DFT results

amorphous GaZnO_x (Ga/Zn = 1/1), Ga atom (bonded to 5 O; 2.98 Å from the defect) at interstitial H (charge -1; as a hydroxyl; nearest metals Zn at 2.5 Å, Zn at 2.6 Å, Zn at 3.0 Å, Ga at 3.0 Å and Zn at 3.2 Å) / DFT (r2SCAN) (remark: such values missed their lab check; a learned potential made the glass; metals trap two of the electrons) / ⁷¹Ga quadrupolar coupling constant C_Q: 21.4 MHz / asymmetry η$_{Q}$ of the quadrupole coupling tensor: 0.20